First-principles data

A (100)-oriented surface of monoclinic Sc5AlN6 (space group C2/m) (20.1 Å film) was studied in PBE, where its ionization potential equals 3.35 eV.
In experiments on undoped La3CuGeSe7 (hexagonal, P63), the band gap is 2.0 eV (approximate value). Within PW91, Sb_Se (site 1 of 3) in hexagonal La3CuGeSe7 (space group P63) (1 in 14) is found to have a calculated widest gap near the Fermi level of 1.007 eV and a calculated gap between filled and empty levels of 0.000 eV.
Within WC, neutral v_O (site 5 of 5) in orthorhombic K2SbNbO6 (space group Pmm2) (40-atom cell, from the pure elements) (remark: doubtful: it includes the strain energy of another functional's geometry) is found to have a formation energy of 2.85 eV.
Within optB88-vdW, orthorhombic WMo2 (space group Fmmm) is found to have a calculated band gap of 0.00 eV.
Within r2SCAN+SOC, a (110)-oriented surface of orthorhombic WCuAl4 (space group Cmme) (9.0 Å film) is found to have a density of states within about 0.2 eV of the Fermi level of 0.449 states/eV per atom.
Experimentally, ZnSO4 (orthorhombic, Pnma) has a formation enthalpy of -978.2 kJ/mol, or -1.69 eV/atom (298 K). tetragonal ZnSO4 (zinc sulfate) (space group I-4) was studied in PBEsol+D3(BJ) (remark: doubtful: it relaxed to a cell whose proportions differ from the given one's by over 8%), where its formation energy equals -1.38 eV/atom.
Within PBE, a (010)-oriented surface of orthorhombic PtPdSi2 (space group Pmc21) (18.2 Å film) is found to have a work function of 4.77 eV.
Neutral v_Al (next to 6 Al and 4 Ni) in tetragonal Rh2Ni3Al10 (space group P4/mmm) (30-atom cell, from the pure elements) was studied in PBEsol, where its formation energy equals 1.50 eV.
Neutral N_i in tetragonal Sc2BC2 (space group I4/mmm) (under -0.75% of biaxial strain in the (001) plane, 25-atom cell) was studied in PBEsol, where its density of states within about 0.4 eV of the Fermi level equals 0.266 states/eV per atom.
Within PBE, MgZnF4 (space group P-421m) is found to have a calculated band gap of 4.69 eV.
Neutral v_Cu in hcp copper (36-atom cell) was studied in PBEsol, where its density of states within about 0.4 eV of the Fermi level equals 0.305 states/eV per atom.
A sheet of monoclinic Hf2Zr2S5Se3 (space group Cm) (1 layer) was studied in r²SCAN, where its electron affinity equals 5.26 eV.
Al_Zn (site 1 of 6) in trigonal Zn2SSe (space group P3m1) (16.7% Al) was studied in PBE, where its lattice constant a equals 4.013 Å, its lattice constant c equals 19.41 Å, its mean distance from the doped site to its 4 nearest neighbours equals 2.464 Å and its change in volume per atom equals 3.146 %.
tetragonal GeSi2N4 (space group I-42d) was studied in GFN1-xTB (tight binding), where its calculated widest gap near the Fermi level equals 3.535 eV and its calculated gap between filled and empty levels equals 3.535 eV.
hexagonal WTiSi2 (space group P-6m2) was studied in PBE, where its density of states within about 0.4 eV of the Fermi level equals 0.515 states/eV per atom.
monoclinic Pb2SnSiCl12 (space group C2) was studied in r2SCAN+D3(BJ) (remark: doubtful), where its hole mass (harmonic mean over directions) equals 3.361 m_e.